DFT results

When GaNaAs in C2/m, monoclinic (applied [001]–[010] shear of +3.38%) is calculated with PBEsol (remark: without LO-TO splitting), the top optical phonon is 260 cm-1.
We ran PET-MAD-S 1.6 (machine-learned potential) on Sn₃PtS₈ in R3̄m, rhombohedral (remark: without LO-TO splitting) and found that its top optical phonon is 328 cm-1.